We ran r2SCAN+U on SnV3O8 (P1) and found that its shear modulus of elasticity is 99 GPa and its E is 257 GPa.